Computed values

At the DFT-PBEsol level, LiNbRhIn (F-43m) shows a Hill-averaged shear modulus G_H of 71.26 GPa, a Young's modulus E in the Hill approximation of 185.0 GPa, an elastic stiffness coefficient c11 of 215.1 GPa, an elastic stiffness coefficient c12 of 121.5 GPa, an elastic stiffness coefficient c44 of 94.49 GPa and a Poisson's ratio ν_H in the Hill approximation of 0.298.
At the PET-OMat-S (machine-learned potential) level, Zr2Co2Cu (P4/mbm) shows a Hill-averaged shear modulus G_H of 30.56 GPa, a Young's modulus E in the Hill approximation of 85.41 GPa, an elastic stiffness coefficient c11 of 166.3 GPa, an elastic stiffness coefficient c12 of 111.0 GPa, an elastic stiffness coefficient c13 of 134.1 GPa and an elastic stiffness coefficient c33 of 162.0 GPa.